Computed values

Q: What does r2SCAN give for cubic Ba3GeO5 [P-43m, cubic]?
A: The elastic constant C11 is 101 GPa, the elastic constant C12 is 65.5 GPa and the elastic constant C44 is 32.0 GPa.

Q: What does r2SCAN give for rhombohedral Al2Zn3SeS5 [R3, rhombohedral]?
A: The elastic constant C11 is 86.2 GPa, the elastic constant C12 is 33.3 GPa, the elastic constant C13 is 31.3 GPa, the elastic constant C33 is 125 GPa, the elastic constant C44 is 27.2 GPa and the elastic constant C14 is 0.2 GPa.

Q: What does r2SCAN+rVV10 and r2SCAN give for monoclinic Sr2GeSe4 [P21, monoclinic]?
A: The elastic constant C44 is 18.9 GPa, the elastic constant C55 is 23.0 GPa, the elastic constant C66 is 16.2 GPa, the elastic constant C15 is -9.2 GPa, the elastic constant C25 is 1.7 GPa and the elastic constant C35 is 4.6 GPa.

Task: estimate the r2SCAN+rVV10 and r2SCAN result for monoclinic MgCu2SiTe3S [Cm, monoclinic].
Answer: elastic constant C44 33.0 GPa, elastic constant C55 33.7 GPa, elastic constant C66 15.6 GPa, elastic constant C15 -0.1 GPa, elastic constant C25 -0.1 GPa and elastic constant C35 -1.2 GPa